With ωB97M-V/SMD//B3LYP-D4 with no outer waters, we obtain for [BiCl2(H2O)6]⁺ in aqueous solution (eight-coordinate dodecahedral, singlet spin state) an intrinsic atomic orbital (IAO) charge of the Bi atom of 1.58 e, a mean IAO charge of the coordinated chlorine atoms of -0.60 e, an IAO charge per coordinated H2O (avg.) of 0.10 e and a maximum hydrogen IAO charge of 0.429 e.

Calculations on aqueous [BiCl3(H2O)3] (octahedral, singlet) with ωB97M-V/SMD//B3LYP-D4 with no outer waters yield an intrinsic atomic orbital (IAO) charge of the Bi atom of 1.46 e, a mean IAO charge of the coordinated chlorine atoms of -0.58 e, an IAO charge per coordinated H2O (avg.) of 0.09 e and a maximum hydrogen IAO charge of 0.426 e.

With ωB97M-V/SMD//B3LYP-D4 with no outer waters, we obtain for the dication [Bi(C2H3N3)(OH)(H2O)4]²⁺ in water (pentagonal pyramidal, singlet, ligand bound by 1 ring N, protonated at ring N; ligand, in any protonation state: 1,2,4-triazole) an intrinsic atomic orbital (IAO) charge of the Bi atom of 1.77 e, an intrinsic atomic orbital charge on the 1,2,4-triazole ligand of 0.29 e, an IAO charge per coordinated H2O (avg.) of 0.12 e, an IAO charge on the hydroxide ligand of -0.53 e and a maximum hydrogen IAO charge of 0.433 e.

Calculations on the aqueous species Bi(NH3)4(H2O)4³⁺ (distorted dodecahedral, singlet) with ωB97M-V/SMD//B3LYP-D4 with no outer waters yield an intrinsic atomic orbital (IAO) charge of the Bi atom of 1.67 e, an average IAO charge per NH3 ligand of 0.25 e, an IAO charge per coordinated H2O (avg.) of 0.08 e and a maximum hydrogen IAO charge of 0.429 e.

Calculations on the [BiCl2(OH)(H2O)2] species in an aqueous medium (dist. sq. pyramidal, mult. = 1) with ωB97M-V/SMD//B3LYP-D4 with no outer waters yield an intrinsic atomic orbital (IAO) charge of the Bi atom of 1.55 e, a mean IAO charge of the coordinated chlorine atoms of -0.60 e, an IAO charge on the hydroxide ligand of -0.55 e, an IAO charge per coordinated H2O (avg.) of 0.10 e and a maximum hydrogen IAO charge of 0.428 e.